1. amorphous SiO2 surface with 1.4 free OH/nm², etch step (*O)3Si(OH) + HCl(g) → (*O)3SiCl + H2O(g) (HCl replacing OH), at the Si that starts bonded to O at 1.62, O at 1.64, O at 1.64 and O at 1.66 Å, whose 1.62 Å bond breaks, 1.45 nm² cell: rev-vdW-DF2//r²SCAN+rVV10 (remark: not checked against measurements; one patch of a glass that a learned potential made; one site of one small amorphous model; other bonds change too; the surface is metastable, as it has a lower form) reaction energy (from the separated reactants to the separated products) 0.11 eV, reaction energy (from the separated reactants to the adsorbed products, before desorption) -0.22 eV, desorption energy of the gaseous product 0.32 eV
2. HfO2 (polar orthorhombic Pca2₁) doped with Mg on 3.12% of the cation sublattice and charge-balanced by vacancies on 1.56% of O sites, (111) film at +1% biaxial strain, one quasi-random Hf31MgO63 cell, uniform polarization reversal through the tetragonal structure: r²SCAN+rVV10 (remark: not checked against measurements; the tetragonal structure is distorted) switching barrier 63.4 meV per formula unit, energy of the reversed state relative to the start, with the dopants left in place 8.3 meV per formula unit, spontaneous polarization (half the charge switched along c) 47.9 μC/cm², spontaneous polarization (normal to the film) 27.6 μC/cm²
3. the reaction N2H4* → NH2NH* + H* on Mo(110) precovered with 2.3 (Cp) per nm², 1.75 nm² cell: RPBE//rev-vdW-DF2 (remark: not checked against measurements) reaction energy (each species adsorbed separately) -1.27 eV
4. the gas-phase reaction Al(CH3CH(CH3)O)(CH3)2 + Si(NH2)4 → Al(CH3CH(CH3)O)(CH3)(NH2) + Si(CH3)(NH2)3, second reactant: a molecular model of an amino group; surface modeled: silicon nitride: CCSD(T)//ωB97X-D3(BJ) (remark: not checked against measurements; the pair has a much lower bound form, so the molecule may stay on the site instead) reaction enthalpy at 298 K -20.5 kJ/mol
5. wurtzite AlN (10-10) slab model (space group P63mc, 6 cation layers, no substrate), bare: one-shot HSE06 on r²SCAN+rVV10 orbitals and geometries (remark: this method missed its lab check; the k-mesh can miss a band edge) ionisation energy (from the bulk band edge, mean of both faces) 6.81 eV
6. Mg_Si in the topmost plane of tetragonal MoSi2(112) (Si termination): r²SCAN+rVV10 on rescaled rev-vdW-DF2 geometries (remark: the same calculation in rev-vdW-DF2 missed its lab check on pure metals) substitution energy (Mg taken from solid Mg, Si returned to solid Si) -0.34 eV, segregation energy (from the like site 4.4 Å deep, negative if this site is favored) -1.77 eV
7. bare wurtzite ZnO(10-10), ordered monolayer of the thiol C10H5F17S (R-SH → RS* + H*, R = 1H,1H,2H,2H-perfluorodecyl, H* on a surface anion), 2.98 molecules per nm², 1 per cell: rev-vdW-DF2 (remark: this kind of calculation missed its lab check; such tilts were far too large) tilt of the tails from the surface normal 43 degrees
8. wurtzite CdS (P63mc), interstitial N: HSE06 (remark: a lower state may be missing; this method missed its lab check) lowest stable charge -1 e
9. A-type La2O3, Va(O)-Va(O) complex, charge -2, spin 1, on the O site with 6 La at a mean 2.73 Å and the O site with 4 La at a mean 2.39 Å, about Cs symmetry, nucleus: O with 4 La at 2.32 to 2.43 Å, 4.58 Å from the atom with the most spin, mean of 2 alike: r²SCAN on HSE06 geometries (remark: in a test radical the isotropic part was over 25% off the all-electron value) isotropic ¹⁷O hyperfine coupling a -1.04 MHz, axial ¹⁷O hyperfine coupling b (A∥ = a + 2b) -2.06 MHz
10. asymmetric 30.0° tilt grain boundary about [0001], (1 -2 1 0)/(1 -1 0 0) in hcp Ru: r²SCAN radius of the largest interstitial hole, to the nearest nucleus 2.04 Å
11. trigonal PtBi2 (P31m, no. 157), r2SCAN structure: r²SCAN (remark: without dispersion, so weakly bound layers or chains may lie too far apart) product ρλ of resistivity and mean free path (constant mean free path, along a) 31.6 ×10⁻¹⁶ Ω m², product ρλ of resistivity and mean free path (constant mean free path, along c) 25.4 ×10⁻¹⁶ Ω m², product ρλ of resistivity and mean free path (constant mean free path, from the conductivity's mean over directions) 29.2 ×10⁻¹⁶ Ω m²
12. clean surface of InGaZnO4 in the amorphous phase, intact adsorbed EtOH, coverage 0.86 per nm²: r²SCAN on r²SCAN+rVV10 geometries (remark: one small patch, and a learned potential made the glass) shift of the vacuum level by the adsorbate (relative to the adsorbate-free surface) -0.81 eV